Calculated properties

| compound | symmetry | method | result |
|---|---|---|---|
| Li2GdIO6 | R-3 | r2SCAN | sizes of spin moments (with spin-orbit coupling, Gd) 6.83 μB; net spin moment (with spin-orbit coupling) 6.97 μB per formula unit |
| Yb₂OS₂ | P2₁/c, no. 14 | HSE06 | calculated least direct gap 1.99 eV |